r2SCAN molecular dynamics run on initially bare TiN(100), then modified (N replaced by O: 8.4 per nm²), recoil ejection of O from the surface, T = 0 K, cell area A = 0.71 nm², E_recoil = 9.712 eV, outward and ⊥ surface, O bound to 5 substrate Ti atoms, height −0.18 Å relative to the topmost atom, single trajectory finished: force pulling the O atom back toward the surface at 49.93 fs = 0.66 eV/Å, force pulling the O atom back toward the surface at 60.57 fs = 0.25 eV/Å
r2SCAN molecular dynamics run on α-cristobalite SiO2(101) with 4.9 Si-CH3 per nm², recoil ejection of O from the surface, T = 0 K, cell area A = 1.63 nm², E_recoil = 11.92 eV, outward and ⊥ surface, O bound to 2 substrate Si atoms, height −2.45 Å relative to the topmost atom, single trajectory finished: force pulling the O atom back toward the surface at 4.61 fs = 6.11 eV/Å, force pulling the O atom back toward the surface at 9.96 fs = 7.63 eV/Å, force pulling the O atom back toward the surface at 15.84 fs = 5.25 eV/Å, force pulling the O atom back toward the surface at 26.27 fs = 1.58 eV/Å, force pulling the O atom back toward the surface at 39.77 fs = 0.97 eV/Å, force pulling the O atom back toward the surface at 56.27 fs = 0.55 eV/Å